[harmonic transition-state theory on r2SCAN+rVV10//rev-vdW-DF2] reaction CH₃NCH₂* + O* → CH₃NCH* + OH* on the Mo(111) surface (remark: the same calculation in rev-vdW-DF2 missed its lab check on barriers): log10 of the forward rate constant in s⁻¹ (200 °C, per site at unit coverages) = 2.7, log10 of the forward rate constant in s⁻¹ (300 °C, per site at unit coverages) = 4.5, log10 of the forward rate constant in s⁻¹ (400 °C, per site at unit coverages) = 5.8, log10 of the backward rate constant in s⁻¹ (300 °C, per site at unit coverages) = 7.1
[harmonic transition-state theory on RPBE//rev-vdW-DF2] CCHCHCHCH(C)O(a) → CCHCCHCH(C)O(a) + H(a) on the Ru(10-15) facet: log10 of the forward rate constant in s⁻¹ (200 °C) = -1.0, log10 of the forward rate constant in s⁻¹ (300 °C) = 1.6, log10 of the forward rate constant in s⁻¹ (400 °C) = 3.4, log10 of the backward rate constant in s⁻¹ (300 °C, per site at unit coverages) = 5.3